{"compound": "PtAu2", "space_group": "P-3m1", "method": "DFT (r2SCAN)", "electronic DOS in a window of about ±0.2 eV centered on the Fermi energy [states/eV per atom]": 0.397, "average band velocity magnitude at EF [10⁵ m/s]": 8.596}
{"compound": "(110)-oriented Gd2AgZn surface", "space_group": "P4/mmm", "system": "7.6 Å film", "method": "HISS", "electronic DOS in a window of about ±0.2 eV centered on the Fermi energy [states/eV per atom]": 0.650, "spin polarization near the Fermi level [%]": 13.64, "largest atomic spin magnetic moment [μ_B]": 7.472}
{"compound": "(11-20)-oriented palladium(II) selenide surface", "space_group": "R3m", "system": "10.6 Å film", "method": "DFT (r2SCAN)", "electronic DOS in a window of about ±0.2 eV centered on the Fermi energy [states/eV per atom]": 0.453}
{"compound": "(010)-oriented Ti3Ru3Ni2Al2 surface", "space_group": "Amm2", "system": "6.2 Å film", "method": "hybrid DFT (HSE06)", "electronic DOS in a window of about ±0.2 eV centered on the Fermi energy [states/eV per atom]": 0.518}
{"compound": "FeRhCoGa", "space_group": "F-43m", "method": "hybrid DFT (HSE06)", "electronic DOS in a window of about ±0.2 eV centered on the Fermi energy [states/eV per atom]": 0.162, "spin polarization near the Fermi level [%]": 92.52, "largest atomic spin magnetic moment [μ_B]": 3.411}
{"compound": "CaRhSb2", "space_group": "P4/nmm", "method": "r2SCAN+rVV10", "remark": "doubtful", "electronic DOS in a window of about ±0.2 eV centered on the Fermi energy [states/eV per atom]": 0.686}
{"compound": "(11-20)-oriented RuCo2Ag surface", "space_group": "P3m1", "system": "5.3 Å film", "method": "r2SCAN+rVV10", "electronic DOS in a window of about ±0.2 eV centered on the Fermi energy [states/eV per atom]": 0.830, "spin polarization near the Fermi level [%]": -41.13, "largest atomic spin magnetic moment [μ_B]": 2.145}
{"compound": "(100)-oriented SrRh2As2 surface", "space_group": "I4/mmm", "system": "4.0 Å film", "method": "r2SCAN+SOC", "electronic DOS in a window of about ±0.2 eV centered on the Fermi energy [states/eV per atom]": 1.018}
{"compound": "(110)-oriented MgSc3Ru2 surface", "space_group": "P4/mmm", "system": "4.5 Å film", "method": "DFT (r2SCAN)", "remark": "doubtful", "electronic DOS in a window of about ±0.2 eV centered on the Fermi energy [states/eV per atom]": 0.717}
{"compound": "Ti4FeNi", "space_group": "Cmmm", "method": "DFT (PBEsol)", "electronic DOS in a window of about ±0.2 eV centered on the Fermi energy [states/eV per atom]": 1.093, "Voigt–Reuss–Hill shear modulus [GPa]": 66.44, "Young's modulus E in the Hill approximation [GPa]": 175.0, "Poisson's ratio (Voigt–Reuss–Hill average)": 0.317, "aggregate compressional wave velocity VP [km/s]": 6.378, "vt (polycrystal) [km/s]": 3.300}
{"compound": "Pd3Au3Cu2", "space_group": "Immm", "method": "r2SCAN+SOC", "electronic DOS in a window of about ±0.2 eV centered on the Fermi energy [states/eV per atom]": 0.286}
{"compound": "(101)-oriented VNi surface", "space_group": "P4/nmm", "system": "10.3 Å film", "method": "r2SCAN+rVV10", "electronic DOS in a window of about ±0.2 eV centered on the Fermi energy [states/eV per atom]": 1.059}
{"compound": "YCoAl2", "system": "(001) film, about 14 Å thick, with Si for the outermost Al", "method": "DFT (PBEsol)", "electronic DOS in a window of about ±0.2 eV centered on the Fermi energy [states/eV per atom]": 0.686}
{"compound": "W6Ag", "space_group": "C2/m", "system": "(110) surface, 8.1 Å film", "method": "r2SCAN+rVV10", "electronic DOS in a window of about ±0.2 eV centered on the Fermi energy [states/eV per atom]": 0.779}
{"compound": "Ti2SnN", "system": "film with its surfaces parallel to the (11-20) planes, about 8 Å thick (on the ordered crystal's own axes), with Pb for the outermost Sn", "method": "vdW-DF-cx", "electronic DOS in a window of about ±0.2 eV centered on the Fermi energy [states/eV per atom]": 0.629}
{"compound": "(100)-oriented DyMn2Ge2 surface", "space_group": "I4/mmm", "system": "7.8 Å film", "method": "PBEsol+SOC", "electronic DOS in a window of about ±0.2 eV centered on the Fermi energy [states/eV per atom]": 1.850, "largest atomic spin magnetic moment [μ_B]": 4.488, "largest absolute orbital contribution to an atom's magnetic moment [μ_B]": 2.790}
{"compound": "(11-20)-oriented HfTaCN surface", "space_group": "P3m1", "system": "7.7 Å film", "method": "hybrid DFT (HSE06)", "electronic DOS in a window of about ±0.2 eV centered on the Fermi energy [states/eV per atom]": 0.338}
{"compound": "Ba2ZnIn", "system": "film with its surfaces parallel to the (110) planes, about 14 Å thick, with Ca for the outermost Ba", "method": "DFT (PBEsol)", "electronic DOS in a window of about ±0.2 eV centered on the Fermi energy [states/eV per atom]": 0.792}
{"compound": "HfPdAs", "space_group": "P-62m", "system": "(10-10) surface, 23.0 Å film", "method": "hybrid DFT (HSE06)", "electronic DOS in a window of about ±0.2 eV centered on the Fermi energy [states/eV per atom]": 0.459}
{"compound": "Hf4RuRh3", "space_group": "I4/mmm", "system": "(100) surface, 6.8 Å film", "method": "hybrid DFT (HSE06)", "electronic DOS in a window of about ±0.2 eV centered on the Fermi energy [states/eV per atom]": 0.607}
{"compound": "Zr2TiN", "space_group": "P63/mmc", "method": "r2SCAN+D3(BJ)-ATM+SOC", "electronic DOS in a window of about ±0.2 eV centered on the Fermi energy [states/eV per atom]": 0.789}
{"compound": "Ti4NiBi2", "space_group": "I4/mcm", "system": "(101) surface, 10.8 Å film", "method": "BEEF-vdW", "electronic DOS in a window of about ±0.2 eV centered on the Fermi energy [states/eV per atom]": 1.149, "spin polarization near the Fermi level [%]": -0.56, "largest atomic spin magnetic moment [μ_B]": 0.731}
{"compound": "(010)-oriented Pd2Se3 surface", "space_group": "Pbcn", "system": "13.0 Å film", "method": "DFT (PBEsol)", "electronic DOS in a window of about ±0.2 eV centered on the Fermi energy [states/eV per atom]": 0.570}
{"compound": "VRhSb", "space_group": "F-43m", "method": "DFT (PBEsol)", "electronic DOS in a window of about ±0.2 eV centered on the Fermi energy [states/eV per atom]": 0.903, "average band velocity magnitude at EF [10⁵ m/s]": 1.645, "spin polarization near the Fermi level [%]": 99.56, "largest atomic spin magnetic moment [μ_B]": 1.105}
{"compound": "YCu2Si2", "space_group": "I4/mmm", "system": "(100) surface, 3.9 Å film", "method": "hybrid DFT (HSE06)", "electronic DOS in a window of about ±0.2 eV centered on the Fermi energy [states/eV per atom]": 0.222}
{"compound": "(110)-oriented Ru4PdSi5 surface", "space_group": "P4/mmm", "system": "4.1 Å film", "method": "r2SCAN+SOC", "remark": "doubtful", "electronic DOS in a window of about ±0.2 eV centered on the Fermi energy [states/eV per atom]": 0.504}
{"compound": "Pd3InSn", "space_group": "C2/m", "method": "hybrid DFT (HSE06)", "electronic DOS in a window of about ±0.2 eV centered on the Fermi energy [states/eV per atom]": 0.254}
{"compound": "Sc3RuAg2", "system": "film with its surfaces parallel to the (110) planes, about 9 Å thick (on the ordered crystal's own axes), with Cd for the outermost Ag", "method": "DFT-LDA", "electronic DOS in a window of about ±0.2 eV centered on the Fermi energy [states/eV per atom]": 0.879}
{"compound": "(11-20)-oriented ordered Zr0.5Ti0.5B2 surface", "space_group": "P6/mmm", "system": "6.2 Å film", "method": "DFT (r2SCAN)", "electronic DOS in a window of about ±0.2 eV centered on the Fermi energy [states/eV per atom]": 0.391}
{"compound": "(100)-oriented Nb4WGe3 surface", "space_group": "I4/mcm", "system": "10.0 Å film", "method": "DFT (r2SCAN)", "electronic DOS in a window of about ±0.2 eV centered on the Fermi energy [states/eV per atom]": 0.665}
{"compound": "(110)-oriented Ag5Al2 surface", "space_group": "I4/mmm", "system": "8.7 Å film", "method": "DFT-LDA", "electronic DOS in a window of about ±0.2 eV centered on the Fermi energy [states/eV per atom]": 0.276}
{"compound": "(100)-oriented Zr2PdSi2 surface", "space_group": "Immm", "system": "7.6 Å film", "method": "DFT (PBEsol)", "electronic DOS in a window of about ±0.2 eV centered on the Fermi energy [states/eV per atom]": 0.812}